First-principles data

According to r²SCAN, Tl2W2O7 (P21/c) has a formation energy per atom of -2.00 eV atom⁻¹.
At the r²SCAN level, the Fe<sub>5</sub>MnSi<sub>4</sub>(3 1 -2) surface (#12) shows a surface energy of 2.07 J/m2.